- clean TiN(100) surface, reaction [C6H9]* + RuO4 → [C6H9]O2RuO2* at a full inhibitor layer of 1-hexyne (bound by BuCCH → C6H9* + ½ H2; 5.6 per nm²), less one molecule per cell,, 1.78 nm² supercell: optB88-vdW//r2SCAN+rVV10 (remark: not checked against measurements; its electronic state is in doubt; other bonds change too) ΔE, separated reactants → adsorbed products -4.17 eV
- aminated (001) surface of monoclinic HfO2 with bridging NH2 and OH densities of 3.8 and 3.8 nm⁻², respectively, reaction N-H* + HfCl4 → N-HfCl3* + HCl, 1.06 nm² supercell: optB88-vdW//r2SCAN+rVV10 (remark: r2SCAN+rVV10 missed its lab check on barriers; the slab has a lower form) transition-state energy relative to the adsorbed state 1.49 eV, energy of the transition state with respect to the separated reactants -0.66 eV
- amorphous SiO2 surface bearing 4.1 OH groups per nm², reaction O-H* + Cu(dmap)2 → O-Cu(dmap)* + Hdmap (Cu(dmap)2 = bis(1-dimethylamino-2-propoxo)copper) at a full inhibitor layer of (dimethylamino)trimethylsilane (bound by SiMe3(NMe2) + H* → SiC3H9* + C2H7N; 2.8 per nm²), 1.45 nm² supercell: HSE06-D3(BJ)//r2SCAN+rVV10 (remark: not checked against measurements; one patch of a glass that a learned potential made; the slab has a lower form) energy of the transition state with respect to the separated reactants 1.20 eV, ΔE, separated reactants → adsorbed products 0.95 eV, reaction energy from the separated reactants to the separated products 1.49 eV
- W(110) (clean surface), reaction C4H7O* + H2O → C4H8O + OH* at a full inhibitor layer of butanoic acid (bound by nPrCOOH → C4H7O* + O* + ½ H2; 4.0 per nm²), 1.48 nm² slab cell, gas phase at 10 Pa: transition-state theory on r2SCAN+rVV10 (remark: this method missed its lab check on layers' densities and losses) log10 of the desorption rate constant of the gaseous product in s⁻¹ at 250 °C -0.2, log10 of the reactive sticking probability at 250 °C -6.7